Relaxed structures from a DFT study of interstitial C near the interface of Al2O3 on 4H-SiC(0001)

They can include metastable forms and reference structures, such as a clean host or a free molecule. Learned potentials proposed many of the starting structures, and made any amorphous part.

A periodic cell (Al50C76H4O81Si75, charge +1, net moment 1 μB), relaxed in HSE06:
286
Lattice="11.0974 0 0 -0.4268 11.0892 0 0.2194 0.2714 24.2736" pbc="T T T"
C 11.051 0.248 0.05
C 8.146 0.816 0.154
C 7.299 3.759 0.244
C 4.267 4.467 0.165
C 6.476 6.693 0.194
C 8.66 8.948 0.246
C 10.324 3.152 0.274
C 3.455 7.622 0.282
C 5.562 9.658 0.269
C 5.143 1.518 0.353
C 2.206 2.364 0.396
C 1.294 5.31 0.377
C 9.47 6.033 0.423
Si 8.605 2.547 0.817
Si 4.745 6.228 0.752
Si 1.721 7.105 0.812
Si 6.892 8.429 0.817
Si 9 10.716 0.848
Si 6.481 0.289 0.854
Si 0.451 1.899 0.887
Si 5.593 3.299 0.867
Si 7.733 5.485 0.891
Si 9.937 7.774 0.929
C 2.499 10.416 0.854
Si 2.635 4.106 1.008
Si 3.487 1.156 1.085
Si 10.712 4.801 1.075
Si 3.983 9.208 1.102
C 1.467 10.207 1.734
C 4.76 6.265 2.712
C 6.946 8.464 2.74
C 6.491 0.335 2.771
C 0.518 1.827 2.797
C 8.624 2.554 2.751
C 5.625 3.312 2.775
C 7.761 5.514 2.787
C 1.786 7.041 2.762
C 9.949 7.762 2.807
C 9.065 10.703 2.755
C 3.52 1.137 2.922
C 2.638 4.067 2.862
C 10.745 4.794 2.905
C 3.967 9.217 2.935
C 1.01 9.942 2.979
Si 9.89 1.338 3.421
Si 6.918 2.069 3.398
Si 9.021 4.274 3.446
Si 6.05 5.038 3.401
Si 3.074 5.799 3.424
Si 8.21 7.24 3.408
Si 5.256 7.957 3.435
Si 7.348 10.194 3.401
Si 1.821 0.715 3.546
Si 3.953 2.864 3.495
Si 0.93 3.561 3.481
Si 0.102 6.527 3.471
Si 10.297 9.475 3.457
Si 4.392 10.957 3.502
Si 2.309 8.659 3.565
C 9.899 1.333 5.318
C 6.909 2.067 5.303
C 9.036 4.28 5.332
C 6.052 5.034 5.302
C 3.073 5.781 5.324
C 8.207 7.245 5.305
C 5.228 7.968 5.328
C 10.335 9.472 5.33
C 7.346 10.195 5.301
C 1.793 0.598 5.385
C 3.933 2.827 5.365
C 0.939 3.543 5.356
C 0.098 6.513 5.35
C 2.236 8.703 5.407
C 4.36 10.944 5.368
Si 7.762 5.522 5.943
Si 6.501 0.342 5.955
Si 3.516 1.095 5.989
Si 0.495 1.829 5.986
Si 8.607 2.56 5.953
Si 5.649 3.313 5.956
Si 2.647 4.053 5.974
Si 10.746 4.78 5.965
Si 4.784 6.256 5.963
Si 1.796 6.98 6.007
Si 9.904 7.74 5.959
Si 6.927 8.471 5.953
Si 3.956 9.207 5.993
Si 0.941 9.945 5.989
Si 9.044 10.699 5.953
C 6.484 0.333 7.83
C 8.602 2.554 7.837
C 5.644 3.307 7.836
C 10.745 4.772 7.845
C 7.765 5.523 7.823
C 4.775 6.255 7.844
C 9.898 7.74 7.83
C 6.909 8.472 7.833
C 9.042 10.693 7.831
C 3.497 1.081 7.852
C 0.507 1.812 7.854
C 2.642 4.041 7.852
C 1.789 6.977 7.877
C 3.931 9.208 7.868
C 0.939 9.938 7.855
Si 8.176 0.824 8.468
Si 5.214 1.576 8.457
Si 2.22 2.313 8.478
Si 10.309 3.039 8.464
Si 7.343 3.814 8.485
Si 4.357 4.529 8.474
Si 1.352 5.253 8.501
Si 9.467 6.02 8.472
Si 6.489 6.744 8.479
Si 3.498 7.482 8.501
Si 0.502 8.21 8.493
Si 8.611 8.964 8.47
Si 5.638 9.701 8.499
Si 2.644 10.444 8.492
Si -0.344 11.166 8.476
C 5.202 1.581 10.32
C 10.295 3.014 10.335
C 9.476 6.029 10.341
C 8.598 8.964 10.34
C 8.15 0.809 10.355
C 2.221 2.31 10.373
C 7.345 3.825 10.396
C 4.351 4.519 10.362
C 1.342 5.231 10.398
C 6.485 6.736 10.354
C 3.482 7.479 10.392
C 0.502 8.195 10.38
C 5.62 9.696 10.398
C 2.633 10.451 10.382
C 10.755 11.145 10.355
Si 0.499 1.794 10.929
Si 8.582 2.528 10.917
Si 9.024 10.678 10.934
Si 6.436 0.337 11.005
Si 3.507 1.09 10.969
Si 5.641 3.294 10.95
Si 2.645 4.03 10.965
Si 10.697 4.747 10.976
Si 4.789 6.251 10.976
Si 1.772 6.95 10.991
Si 9.874 7.747 10.992
Si 6.897 8.45 11.021
Si 3.911 9.209 10.997
Si 0.935 9.91 10.998
Si 7.798 5.573 11.054
H 0.533 1.755 12.402
H 4.769 6.216 12.464
O 6.223 0.446 12.645
O 3.629 1.171 12.639
O 8.456 2.435 12.572
O 5.615 3.189 12.619
O 2.79 4.021 12.638
O 10.542 4.645 12.551
O 1.833 6.893 12.643
O 9.744 7.903 12.641
O 6.912 8.309 12.614
O 3.816 9.331 12.637
O 0.931 9.713 12.64
O 9.082 10.726 12.567
O 7.969 5.737 12.678
Al 4.271 10.896 13.528
Al 4.028 2.887 13.556
Al 8.073 7.405 13.584
Al 6.9 2.265 13.715
Al 9.346 4.022 13.684
Al 2.005 8.463 13.705
Al 10.111 9.395 13.74
Al 9.561 0.997 13.801
Al 2.552 5.377 13.956
O 10.334 2.561 14.158
O 10.436 11.055 14.482
O 7.954 0.982 14.627
O 5.058 1.832 14.624
O 7.709 3.705 14.568
O 3.916 4.331 14.74
O 2.869 7.037 14.73
O 8.65 8.857 14.651
O 2.711 10.068 14.659
O 0.463 8.731 14.78
O 1.992 1.57 14.929
O 1.252 4.493 14.947
Al 1.069 10.944 14.879
Al 0.708 2.736 15.085
O 9.722 5.163 15.062
O 5.13 10.447 15.176
O 7.575 6.774 15.262
Al 7.882 5.076 15.7
Al 6.675 11.146 15.813
Al 0.111 5.447 15.935
Al 3.821 9.543 16.097
Al 4.679 1.27 16.257
Al 8.072 8.325 16.257
Al 4.405 4.309 16.425
Al 2.858 7.102 16.484
O 0.972 6.829 16.594
Al 0.364 8.553 16.602
O 0.586 10.552 16.637
O 10.959 2.345 16.659
O 6.178 4.297 16.718
O 4.539 7.951 16.762
O 6.335 1.318 16.881
O 7.368 9.985 16.926
O 2.317 8.794 16.954
O 4 2.686 17.141
O 9.676 8.391 17.124
O 3.471 11.004 17.132
O 3.224 5.462 17.242
O 8.761 4.996 17.306
Al 0.228 0.852 17.49
Al 6.805 2.874 17.628
O 0.258 4.667 17.574
Al 9.95 3.534 17.706
O 7.194 7.458 17.786
O 8.479 2.514 17.942
Al 1.884 10.362 17.934
Al 1.808 5.091 18.32
Al 5.424 7.724 18.304
O 1.808 1.011 18.357
Al 8.483 6.372 18.366
O 9.659 11.252 18.509
Al 3.203 2.056 18.586
O 0.554 8.915 18.612
Al 7.118 10.245 18.707
Al 9.875 8.869 18.896
O 5.54 9.479 18.925
O 2.268 3.507 19.14
Al 9.081 1.434 19.311
O 10.434 2.746 19.295
O 6.159 3.311 19.32
O 5.49 6.192 19.44
O 9.696 7.134 19.401
O 7.289 0.769 19.515
O 4.512 1.105 19.524
O 1.588 6.297 19.605
O 3.692 7.801 19.552
Al 1.916 8.144 19.569
O 2.534 9.962 19.572
O 8.301 9.36 19.674
Al 4.22 10.385 19.665
O 8.142 5.324 19.775
Al 6.505 4.901 19.975
Al 0.852 2.952 20.076
Al 5.939 1.905 20.389
Al 4.402 6.763 20.737
O 1.329 1.477 20.946
Al 9.298 6.17 20.908
O 9.433 0.966 21.048
O 10.428 9.609 21.126
O 0.682 4.218 21.248
Al 11.051 0.312 21.403
Al 1.45 5.903 21.402
O 1.685 8.185 21.419
Al 8.468 9.161 21.465
O 4.321 10.217 21.471
O 4.292 2.552 21.564
O 3.378 5.527 21.564
O 10.829 6.669 21.725
O 8.17 7.353 21.667
O 7.127 2.241 21.819
O 6.417 5.021 21.802
O 5.534 7.726 21.775
Al 2.79 1.511 21.969
Al 2.809 9.411 22.005
O 7.105 10.231 22.025
O 9.185 4.602 22.056
Al -0.034 8.331 22.335
Al 8.21 0.833 22.384
Al 6.768 6.717 22.512
Al 7.621 3.855 22.555
Al 3.896 4.085 22.578
Al 5.52 9.429 22.584
O 1.856 10.838 22.566
Al 10.821 4.277 22.759
O 10.837 0.863 23.026
O 9.296 9.123 23.127
O 2.591 2.77 23.22
O 1.242 5.338 23.245
O 3.708 8.516 23.233
H 5.31 1.783 23.533
H 9.731 6.311 23.607
Si 1.109 10.364 24.151
C 0.675 8.541 24.261

A periodic cell (Al50C76H4O81Si75), relaxed in HSE06:
286
Lattice="11.0974 0 0 -0.4268 11.0892 0 0.2194 0.2714 24.2736" pbc="T T T"
C 8.134 0.815 0.162
C 4.265 4.463 0.171
C 6.474 6.69 0.198
C 8.66 8.947 0.249
C 10.321 3.156 0.281
C 7.294 3.753 0.251
C 3.458 7.618 0.306
C 5.56 9.651 0.278
C 5.129 1.508 0.359
C 2.204 2.354 0.4
C 1.294 5.308 0.386
C 9.463 6.028 0.431
Si 8.602 2.544 0.821
Si 4.742 6.227 0.763
Si 1.718 7.108 0.82
Si 6.89 8.429 0.819
C 2.489 10.388 0.836
Si 8.997 10.718 0.846
Si 6.473 0.284 0.854
Si 0.446 1.891 0.881
Si 5.584 3.285 0.868
Si 7.729 5.48 0.895
Si 9.94 7.769 0.93
Si 2.631 4.093 1.011
Si 3.466 1.098 1.078
Si 10.711 4.801 1.082
Si 3.956 9.234 1.11
C 1.321 10.191 1.683
C 4.765 6.258 2.721
C 6.952 8.458 2.745
C 6.496 0.329 2.776
C 0.524 1.816 2.798
C 8.627 2.549 2.756
C 5.626 3.305 2.778
C 7.763 5.509 2.792
C 1.792 7.043 2.774
C 9.953 7.76 2.813
C 9.077 10.697 2.756
C 3.522 1.125 2.923
C 2.64 4.062 2.866
C 10.749 4.79 2.912
C 3.981 9.21 2.947
C 1.042 9.937 3.017
Si 9.898 1.331 3.418
Si 6.92 2.062 3.397
Si 9.024 4.269 3.447
Si 6.051 5.03 3.402
Si 3.075 5.798 3.425
Si 8.219 7.238 3.407
Si 5.26 7.954 3.436
Si 7.358 10.189 3.398
Si 1.827 0.674 3.544
Si 3.95 2.849 3.489
Si 0.933 3.549 3.478
Si 0.109 6.527 3.473
Si 10.334 9.477 3.459
Si 4.393 10.949 3.502
Si 2.311 8.681 3.572
C 9.902 1.327 5.321
C 6.912 2.062 5.306
C 9.039 4.275 5.335
C 6.056 5.027 5.307
C 3.077 5.774 5.329
C 8.211 7.238 5.309
C 5.234 7.961 5.334
C 10.337 9.465 5.342
C 7.351 10.189 5.303
C 1.794 0.595 5.394
C 3.936 2.82 5.366
C 0.942 3.537 5.358
C 0.102 6.508 5.356
C 2.244 8.693 5.422
C 4.363 10.938 5.374
Si 7.766 5.517 5.942
Si 6.504 0.336 5.952
Si 3.516 1.088 5.987
Si 0.5 1.821 5.985
Si 8.611 2.553 5.951
Si 5.65 3.306 5.954
Si 2.65 4.046 5.971
Si 10.75 4.775 5.964
Si 4.787 6.25 5.962
Si 1.802 6.976 6.009
Si 9.908 7.736 5.96
Si 6.932 8.465 5.952
Si 3.959 9.2 5.994
Si 0.946 9.939 5.989
Si 9.049 10.692 5.953
C 6.488 0.328 7.832
C 8.605 2.55 7.839
C 5.646 3.301 7.837
C 10.748 4.766 7.848
C 7.768 5.518 7.826
C 4.778 6.249 7.847
C 9.901 7.734 7.835
C 6.914 8.467 7.837
C 9.044 10.688 7.835
C 3.5 1.076 7.855
C 0.509 1.807 7.858
C 2.644 4.035 7.854
C 1.792 6.97 7.883
C 3.936 9.203 7.874
C 0.942 9.933 7.861
Si 8.179 0.819 8.467
Si 5.216 1.571 8.456
Si 2.222 2.307 8.478
Si 10.312 3.034 8.465
Si 7.344 3.808 8.483
Si 4.358 4.524 8.473
Si 1.354 5.247 8.501
Si 9.47 6.015 8.473
Si 6.491 6.739 8.479
Si 3.501 7.476 8.501
Si 0.505 8.204 8.494
Si 8.615 8.959 8.47
Si 5.642 9.696 8.499
Si 2.647 10.439 8.492
Si -0.341 11.161 8.476
C 5.204 1.577 10.32
C 10.296 3.01 10.338
C 9.478 6.024 10.344
C 8.6 8.96 10.343
C 8.153 0.806 10.355
C 2.223 2.305 10.374
C 7.346 3.821 10.398
C 4.352 4.514 10.363
C 1.344 5.226 10.4
C 6.488 6.731 10.356
C 3.485 7.474 10.394
C 0.504 8.19 10.383
C 5.624 9.693 10.4
C 2.636 10.446 10.383
C 10.756 11.141 10.358
Si 0.501 1.79 10.929
Si 8.583 2.524 10.916
Si 9.025 10.674 10.934
Si 6.439 0.335 11.004
Si 3.51 1.085 10.967
Si 5.642 3.29 10.95
Si 2.647 4.025 10.964
Si 10.699 4.744 10.977
Si 4.791 6.246 10.976
Si 1.774 6.946 10.991
Si 9.876 7.743 10.994
Si 6.9 8.446 11.021
Si 3.915 9.204 10.995
Si 0.938 9.906 10.997
Si 7.801 5.568 11.055
H 0.534 1.752 12.402
H 4.771 6.209 12.465
O 6.228 0.449 12.644
O 3.631 1.168 12.636
O 8.454 2.431 12.572
O 5.613 3.187 12.62
O 2.791 4.019 12.639
O 10.544 4.645 12.553
O 1.833 6.889 12.645
O 9.744 7.9 12.643
O 6.914 8.303 12.614
O 3.825 9.325 12.633
O 0.932 9.71 12.639
O 9.077 10.724 12.568
O 7.974 5.731 12.68
Al 4.276 10.889 13.524
Al 4.022 2.883 13.557
Al 8.074 7.403 13.588
Al 6.9 2.263 13.713
Al 9.341 4.029 13.683
Al 1.999 8.463 13.706
Al 10.109 9.394 13.744
Al 9.559 1 13.797
Al 2.553 5.381 13.955
O 10.329 2.566 14.155
O 10.44 11.06 14.471
O 7.954 0.982 14.627
O 5.054 1.829 14.623
O 7.706 3.707 14.566
O 2.71 10.075 14.64
O 3.915 4.331 14.743
O 2.873 7.04 14.726
O 8.648 8.856 14.654
O 0.457 8.725 14.779
O 1.993 1.587 14.91
O 1.249 4.503 14.943
Al 1.074 10.958 14.867
Al 0.706 2.748 15.079
O 9.72 5.165 15.063
O 5.146 10.423 15.15
O 7.57 6.774 15.261
Al 7.873 5.076 15.705
Al 6.668 11.144 15.809
Al 0.109 5.456 15.936
Al 3.83 9.547 16.078
Al 4.672 1.297 16.261
Al 8.065 8.327 16.264
Al 4.404 4.321 16.43
Al 2.862 7.114 16.482
O 0.977 6.834 16.593
Al 0.366 8.559 16.606
O 0.589 10.565 16.62
O 10.967 2.359 16.653
O 6.178 4.298 16.715
O 4.541 7.959 16.759
O 6.33 1.323 16.87
O 2.317 8.807 16.921
O 7.36 9.986 16.925
O 9.674 8.396 17.122
O 3.471 11.018 17.087
O 3.999 2.703 17.155
O 3.224 5.474 17.24
O 8.755 5.006 17.307
Al 0.234 0.864 17.482
Al 6.801 2.872 17.634
O 0.254 4.68 17.573
Al 9.945 3.546 17.701
O 7.184 7.461 17.788
O 8.478 2.518 17.921
Al 1.902 10.378 17.9
O 1.819 1.021 18.336
Al 1.803 5.116 18.322
Al 5.403 7.729 18.32
Al 8.471 6.377 18.375
O 9.655 11.264 18.479
Al 3.2 2.072 18.606
O 0.557 8.913 18.596
Al 7.116 10.248 18.71
Al 9.882 8.868 18.901
O 5.538 9.487 18.934
O 2.257 3.527 19.135
Al 9.081 1.436 19.298
O 10.422 2.766 19.286
O 6.161 3.315 19.322
O 5.495 6.187 19.45
O 9.694 7.134 19.397
O 7.286 0.78 19.497
O 4.513 1.105 19.524
O 3.707 7.787 19.52
O 2.553 9.959 19.507
O 1.59 6.319 19.608
Al 1.934 8.173 19.576
O 8.305 9.365 19.669
Al 4.22 10.383 19.694
O 8.146 5.323 19.78
Al 6.509 4.902 19.991
Al 0.834 2.988 20.073
Al 5.936 1.914 20.402
Al 4.4 6.77 20.742
O 1.315 1.521 20.923
Al 9.304 6.178 20.916
O 9.439 0.946 21.012
O 10.43 9.614 21.119
O 0.668 4.248 21.244
Al 11.077 0.321 21.402
Al 1.448 5.925 21.41
O 1.711 8.21 21.418
Al 8.474 9.172 21.467
O 4.306 10.197 21.488
O 4.292 2.56 21.555
O 3.376 5.532 21.567
O 10.836 6.693 21.718
O 8.172 7.36 21.667
O 7.147 2.245 21.814
O 6.426 5.023 21.81
O 5.541 7.728 21.768
Al 2.773 1.506 21.965
O 7.107 10.24 22.02
O 9.189 4.613 22.064
Al 2.787 9.44 22.108
Al -0.023 8.35 22.343
Al 8.249 0.837 22.388
Al 6.771 6.722 22.517
O 1.82 10.885 22.473
Al 7.627 3.857 22.565
Al 3.886 4.082 22.585
Al 5.523 9.429 22.595
Al 10.824 4.279 22.77
O 10.759 0.927 22.994
O 9.295 9.136 23.127
O 2.588 2.772 23.218
O 1.239 5.343 23.249
O 3.722 8.484 23.248
H 5.304 1.768 23.538
H 9.731 6.31 23.615
C 0.664 8.516 24.25
Si 1.047 10.385 24.249
C 11.223 0.549 24.263

A periodic cell (Al50C76H4O81Si75, charge -1, net moment 1 μB), relaxed in HSE06:
286
Lattice="11.0974 0 0 -0.4268 11.0892 0 0.2194 0.2714 24.2736" pbc="T T T"
Si 0.754 10.03 0.101
C 8.13 0.803 0.175
C 4.263 4.453 0.179
C 6.471 6.677 0.205
C 10.325 3.13 0.279
C 7.296 3.744 0.259
C 3.452 7.585 0.309
C 8.655 8.93 0.255
C 5.551 9.637 0.275
C 5.136 1.513 0.363
C 2.204 2.339 0.394
C 1.29 5.287 0.394
C 9.456 6.002 0.439
Si 8.604 2.53 0.826
Si 4.736 6.213 0.77
Si 1.712 7.084 0.831
Si 6.88 8.421 0.822
C 2.498 10.391 0.776
Si 6.462 0.275 0.852
Si 0.454 1.847 0.884
Si 5.585 3.273 0.871
Si 7.724 5.465 0.902
Si 9.928 7.741 0.937
Si 8.984 10.702 0.864
Si 2.626 4.071 1.014
Si 3.459 1.064 1.054
Si 10.708 4.775 1.086
Si 3.919 9.223 1.084
C 1.309 10.289 1.716
C 4.76 6.249 2.728
C 6.943 8.451 2.748
C 6.489 0.318 2.779
C 0.513 1.812 2.806
C 8.621 2.54 2.763
C 5.621 3.298 2.783
C 7.756 5.501 2.8
C 1.782 7.028 2.777
C 9.945 7.751 2.819
C 9.074 10.685 2.77
C 3.514 1.114 2.917
C 2.634 4.051 2.87
C 10.742 4.779 2.917
C 3.96 9.202 2.934
C 1.036 9.956 3.081
Si 9.898 1.323 3.422
Si 6.912 2.051 3.396
Si 9.019 4.26 3.449
Si 6.044 5.022 3.405
Si 3.066 5.789 3.423
Si 8.212 7.233 3.409
Si 5.242 7.954 3.428
Si 7.353 10.182 3.399
Si 1.811 0.636 3.542
Si 3.942 2.83 3.483
Si 0.926 3.534 3.479
Si 0.101 6.518 3.472
Si 10.354 9.472 3.466
Si 4.375 10.942 3.491
Si 2.276 8.685 3.563
C 9.9 1.324 5.33
C 6.908 2.057 5.309
C 9.034 4.271 5.341
C 6.052 5.024 5.312
C 3.071 5.77 5.332
C 8.207 7.235 5.314
C 5.227 7.959 5.333
C 7.345 10.186 5.308
C 1.796 0.615 5.415
C 3.934 2.818 5.367
C 0.936 3.537 5.363
C 0.096 6.505 5.36
C 2.24 8.689 5.426
C 10.332 9.462 5.354
C 4.355 10.934 5.373
Si 6.494 0.33 5.949
Si 7.761 5.514 5.942
Si 6.925 8.462 5.949
Si 3.508 1.089 5.989
Si 0.502 1.821 5.991
Si 8.607 2.548 5.951
Si 5.645 3.302 5.951
Si 2.646 4.043 5.968
Si 10.746 4.773 5.964
Si 4.782 6.249 5.958
Si 1.797 6.976 6.006
Si 9.905 7.736 5.961
Si 3.951 9.197 5.989
Si 0.948 9.949 5.984
Si 9.046 10.688 5.953
C 6.484 0.325 7.834
C 8.6 2.548 7.844
C 5.643 3.299 7.84
C 7.764 5.516 7.83
C 4.774 6.247 7.848
C 9.897 7.732 7.839
C 6.909 8.465 7.839
C 9.04 10.687 7.84
C 3.501 1.076 7.862
C 0.502 1.809 7.868
C 2.641 4.032 7.856
C 10.743 4.765 7.852
C 1.787 6.967 7.884
C 3.932 9.201 7.875
C 0.94 9.933 7.865
Si 8.175 0.817 8.467
Si 5.213 1.569 8.457
Si 2.219 2.305 8.479
Si 10.307 3.033 8.468
Si 7.34 3.807 8.483
Si 4.354 4.522 8.471
Si 1.351 5.245 8.5
Si 9.466 6.014 8.473
Si 6.487 6.737 8.479
Si 3.497 7.475 8.498
Si 0.502 8.205 8.492
Si 8.611 8.957 8.47
Si 5.637 9.694 8.498
Si 2.644 10.439 8.491
Si -0.345 11.161 8.476
C 5.203 1.577 10.323
C 10.291 3.01 10.343
C 9.474 6.024 10.346
C 8.597 8.959 10.345
C 8.148 0.805 10.358
C 2.22 2.304 10.38
C 7.342 3.821 10.401
C 4.349 4.513 10.364
C 1.34 5.224 10.403
C 6.485 6.73 10.359
C 3.481 7.471 10.393
C 0.501 8.189 10.384
C 5.62 9.691 10.402
C 2.634 10.445 10.385
C 10.752 11.14 10.36
Si 0.497 1.789 10.93
Si 8.579 2.523 10.918
Si 9.021 10.673 10.935
Si 6.436 0.333 11.005
Si 3.508 1.084 10.969
Si 5.639 3.289 10.952
Si 2.644 4.024 10.966
Si 10.696 4.744 10.979
Si 4.787 6.244 10.974
Si 1.771 6.944 10.99
Si 9.873 7.743 10.994
Si 6.896 8.445 11.023
Si 3.91 9.2 10.991
Si 0.935 9.906 10.994
Si 7.798 5.568 11.057
H 0.529 1.75 12.404
H 4.765 6.208 12.464
O 6.223 0.443 12.644
O 3.633 1.166 12.639
O 8.45 2.431 12.574
O 5.609 3.189 12.623
O 2.79 4.022 12.641
O 10.544 4.651 12.556
O 1.832 6.889 12.646
O 9.743 7.902 12.645
O 6.913 8.302 12.617
O 3.817 9.314 12.632
O 0.93 9.712 12.637
O 9.072 10.726 12.57
O 7.975 5.731 12.683
Al 4.274 10.88 13.522
Al 4.016 2.882 13.561
Al 8.077 7.408 13.591
Al 6.896 2.269 13.719
Al 9.338 4.042 13.684
Al 2.006 8.471 13.701
Al 10.114 9.399 13.745
Al 9.557 1.008 13.794
Al 2.556 5.391 13.952
O 10.326 2.576 14.155
O 10.446 11.07 14.463
O 7.953 0.988 14.628
O 5.058 1.841 14.627
O 7.705 3.716 14.567
O 2.716 10.091 14.627
O 3.914 4.336 14.746
O 2.883 7.05 14.722
O 8.653 8.859 14.656
O 0.462 8.732 14.777
O 1.997 1.607 14.891
O 1.249 4.518 14.938
Al 1.081 10.975 14.859
Al 0.707 2.764 15.071
O 9.72 5.174 15.065
O 5.159 10.414 15.135
O 7.568 6.78 15.262
Al 7.865 5.082 15.711
Al 6.668 11.147 15.809
Al 0.111 5.47 15.935
Al 3.84 9.558 16.071
Al 4.674 1.322 16.267
Al 8.068 8.335 16.271
Al 4.405 4.334 16.435
Al 2.869 7.129 16.479
O 10.981 2.378 16.647
O 0.986 6.845 16.589
Al 0.373 8.571 16.608
O 0.599 10.584 16.61
O 6.181 4.303 16.714
O 4.545 7.972 16.765
O 6.332 1.33 16.868
O 2.321 8.823 16.894
O 7.361 9.991 16.924
O 9.68 8.403 17.121
O 3.474 11.036 17.058
O 4.004 2.719 17.168
O 3.228 5.49 17.236
O 8.752 5.017 17.305
Al 0.245 0.881 17.478
Al 6.806 2.876 17.641
O 0.254 4.7 17.571
Al 9.944 3.56 17.693
O 7.182 7.465 17.791
O 8.484 2.524 17.905
Al 1.92 10.395 17.879
O 1.832 1.034 18.328
Al 1.804 5.144 18.322
Al 5.397 7.742 18.338
Al 8.464 6.379 18.383
O 9.655 11.283 18.451
Al 3.204 2.089 18.625
O 0.567 8.918 18.588
Al 7.128 10.258 18.715
Al 9.896 8.859 18.907
O 5.548 9.502 18.942
O 2.255 3.551 19.126
Al 9.097 1.445 19.296
O 10.414 2.796 19.274
O 6.169 3.319 19.325
O 9.701 7.127 19.391
O 7.303 0.793 19.491
O 4.522 1.108 19.535
O 5.498 6.189 19.461
O 3.725 7.794 19.52
O 2.575 9.963 19.463
O 1.602 6.343 19.61
Al 1.951 8.201 19.593
O 8.319 9.366 19.662
Al 4.227 10.381 19.725
O 8.148 5.323 19.783
Al 6.511 4.905 20.005
Al 0.82 3.032 20.064
Al 5.952 1.921 20.416
Al 4.406 6.785 20.761
O 1.299 1.588 20.913
Al 9.315 6.175 20.919
O 9.487 0.94 20.992
O 10.435 9.603 21.113
O 0.657 4.285 21.234
Al 11.148 0.314 21.411
Al 1.454 5.946 21.418
O 1.727 8.235 21.429
O 4.309 2.587 21.546
Al 8.497 9.178 21.467
O 4.316 10.176 21.506
O 3.379 5.544 21.575
O 10.844 6.704 21.71
O 8.185 7.361 21.665
O 7.185 2.244 21.811
O 6.437 5.024 21.819
O 5.571 7.735 21.763
Al 2.777 1.528 21.94
O 7.135 10.25 22.015
O 9.196 4.617 22.067
Al 2.78 9.472 22.193
Al -0.014 8.351 22.347
O 1.827 10.938 22.31
Al 8.322 0.837 22.397
Al 6.787 6.723 22.524
Al 7.637 3.853 22.575
Al 3.887 4.088 22.596
Al 5.553 9.433 22.591
Al 10.831 4.278 22.776
O 10.709 0.869 22.995
O 9.298 9.13 23.134
O 2.589 2.782 23.208
O 3.72 8.415 23.24
O 1.236 5.34 23.253
H 5.317 1.767 23.542
H 9.724 6.294 23.623
C 0.642 8.456 24.248
C 11.201 0.516 24.259
